First-principles data

compound; symmetry; case; method; remark; result
magnesium lead selenide (Mg4PbSe5); Imm2; -; HSE06 hybrid DFT; -; "a-axis length 4.262 Å; lattice constant b 22.17 Å; length of lattice vector c 6.058 Å"
(0001) niobium digermanide surface; P6_422; 13.5 Å slab; r2SCAN meta-GGA; -; N(E) within ~0.2 eV of EF 0.645 states/eV per atom
Ga6PAs2Sb3; P1; Sn incorporated on the Sb sublattice (site 3 of 3), 1/6 substitution; HSE06 hybrid DFT; -; calculated highest occupied to lowest unoccupied eigenvalue gap 0.000 eV
indium gallium antimonide (InGa2Sb3); Cmc2_1; -; DFT (PBEsol); without LO-TO splitting; highest optical phonon frequency at Γ 215 cm⁻¹
MgCdZn2Te4; R3m; neutral Te vacancy (next to 3 Mg and 1 Zn), 32-atom cell; r2SCAN meta-GGA; -; "average outward relaxation of the first-neighbor shell around the defect -0.350 Å; greatest distance moved by any host atom 0.888 Å"
Ta9As2Te16; P1; middle impurity pair; r²SCAN+rVV10+SOC; -; N(E) within ~0.4 eV of EF 0.362 states/eV per atom
gamma-CuI; F-43m; (110) surface, 6.3 Å film; PET-MAD-S 1.6 (machine-learned potential); -; specific surface energy 0.11 J/m^2
Ru3PtAl4 intermetallic; R-3m; neutral Al-on-Ru antisite (14-fold site), 32-atom host supercell, chemical potentials taken from the elemental phases; DFT (PBEsol); -; formation enthalpy 0.69 eV